With LDA, we obtain for TlGeI3 [R3m] a volume of 38.8 Å³ per atom.
Calculations on Co1 Nb1 Rh1 Ru1 [Pmmm] ((001) biaxial strain, ε = +3%) with PW91 yield a density of electronic states g(E) within roughly 0.2 eV on either side of the Fermi level of 0.965 states/eV per atom and a mean Fermi velocity ⟨vF⟩ of 3.776 10⁵ m/s.
With PW91, we obtain for Hg3Bi2 [P-3m1] a calculated bandgap energy of 0.00 eV.
With r²SCAN, we obtain for rock-salt ZnTe [Fm-3m] a density of electronic states g(E) within roughly 0.2 eV on either side of the Fermi level of 0.431 states/eV per atom and a mean Fermi velocity ⟨vF⟩ of 6.161 10⁵ m/s.